Simulation summary

[PBEsol] RbCsI2O6 (Pm, no. 6): density = 5.013 g/cm³, mean distance to the nearest neighbour = 2.086 Å, lattice constant a = 4.524 Å, lattice constant b = 6.435 Å, lattice constant c = 6.465 Å, β of the conventional cell = 90.47 °